W (Im-3m), midpoint of the slip by 1/2[1-11] on (110), in a short supercell by DFT-r2SCAN (remark: rough) → expansion normal to the fault 0.19 Å
zirconium (P63/mmc, #194), (0001) I3 (T2) stacking fault by DFT-r2SCAN (remark: rough) → expansion normal to the fault 0.06 Å